α-quartz GeO2 (space group P3121), Mg on Ge's site, charge -1, spin 1/2, about C2 symmetry, nucleus: O with 2 Ge at 1.74 to 1.75 Å, 2.93 Å from the atom with the most spin, mean of 2 alike
functional: r2SCAN on HSE06 geometries
remark: in a test radical the isotropic part was over 25% off the all-electron value
Fermi contact hyperfine coupling a_iso of ¹⁷O: -0.14 MHz
A_dip(¹⁷O) (A∥ = A_iso + 2A_dip): -4.13 MHz

hafnon (HfSiO₄), v_Si-Ti_Hf associate, charge -3, spin 1/2, about Cs symmetry, nucleus: O with 2 Hf at 1.92 to 1.97 Å, 2.6 Å from the atom with the most spin
functional: HSE
Fermi contact hyperfine coupling a_iso of ¹⁷O: -8.27 MHz
A_dip(¹⁷O) (A∥ = A_iso + 2A_dip): -3.34 MHz
¹⁷O quadrupolar coupling constant CQ: 2.04 MHz
asymmetry parameter η: 0.10
N↑ − N↓ in the atom's Voronoi cell: 0.016 electrons
PAW-sphere s spin population of the atom: 0.001 electrons

bixbyite In2O3 (space group Ia-3), Ag on In's site, charge +1, spin 1/2, on the In site with 6 O at a mean 2.18 Å, about Ci symmetry, nucleus: O with 3 In at 2.14 to 2.20 Å and 1 Ag at 2.24 Å, 2.24 Å from the atom with the most spin, mean of 2 alike
functional: PBEsol on HSE06 geometries
Fermi contact hyperfine coupling a_iso of ¹⁷O: -42.0 MHz
A_dip(¹⁷O) (A∥ = A_iso + 2A_dip): -35.8 MHz
¹⁷O quadrupolar coupling constant CQ: -3.02 MHz
N↑ − N↓ in the atom's Voronoi cell: 0.235 electrons

α-Al₂O₃ (space group R3̄c, rhombohedral), Si_Al-C_O associate, charge 0, spin 1/2, about C1 symmetry, nucleus: O with 4 Al at 1.85 to 1.97 Å, 2.74 Å from the atom with the most spin
functional: HSE
Fermi contact hyperfine coupling a_iso of ¹⁷O: -24.4 MHz
A_dip(¹⁷O) (A∥ = A_iso + 2A_dip): -5.21 MHz
¹⁷O quadrupolar coupling constant CQ: 2.31 MHz
asymmetry parameter η: 0.44
N↑ − N↓ in the atom's Voronoi cell: 0.036 electrons
PAW-sphere s spin population of the atom: 0.003 electrons

rutile TiO2 (space group P42/mnm), Al on Ti's site next to F on O's site, charge +1, spin 1/2, about C1 symmetry, nucleus: O with 2 Ti at 1.90 to 1.99 Å and 1 Al at 1.92 Å, 2.67 Å from the atom with the most spin
functional: HSE
Fermi contact hyperfine coupling a_iso of ¹⁷O: -6.00 MHz
A_dip(¹⁷O) (A∥ = A_iso + 2A_dip): -4.34 MHz
N↑ − N↓ in the atom's Voronoi cell: 0.023 electrons
PAW-sphere s spin population of the atom: 0.001 electrons
site-projected net spin of p character (PAW sphere): 0.021 electrons

monoclinic ZrO₂, Y_Zr-Ti_Zr associate, charge 0, spin 1/2, about C1 symmetry, nucleus: O with 1 Ti at 1.86 Å, 1 Zr at 2.14 Å and 1 Y at 2.47 Å, 2.33 Å from the atom with the most spin
functional: DD-PBE0 on HSE06 geometries
remark: a lower, rearranged state exists
Fermi contact hyperfine coupling a_iso of ¹⁷O: -28.6 MHz
A_dip(¹⁷O) (A∥ = A_iso + 2A_dip): -35.2 MHz
¹⁷O quadrupolar coupling constant CQ: -3.37 MHz
N↑ − N↓ in the atom's Voronoi cell: 0.217 electrons

monoclinic Ga₂O₃, Li_Ga, charge 0, spin 1, on the Ga site with 4 O at a mean 1.84 Å, about C1 symmetry, nucleus: O with 3 Ga at 1.85 to 1.93 Å, 2.72 Å from the atom with the most spin
functional: PBEsol on HSE06 geometries
Fermi contact hyperfine coupling a_iso of ¹⁷O: -2.52 MHz
A_dip(¹⁷O) (A∥ = A_iso + 2A_dip): -5.87 MHz
¹⁷O quadrupolar coupling constant CQ: 5.33 MHz
N↑ − N↓ in the atom's Voronoi cell: 0.078 electrons

zircon-type ZrSiO₄, N_O-Al_Si associate, charge +3, spin 1/2, about C1 symmetry, nucleus: O with 1 Si at 1.63 Å and 2 Zr at 2.12 to 2.34 Å, 2.86 Å from the atom with the most spin
functional: r2SCAN on HSE06 geometries
remark: in a test radical the isotropic part was over 25% off the all-electron value
Fermi contact hyperfine coupling a_iso of ¹⁷O: -4.79 MHz
A_dip(¹⁷O) (A∥ = A_iso + 2A_dip): -2.03 MHz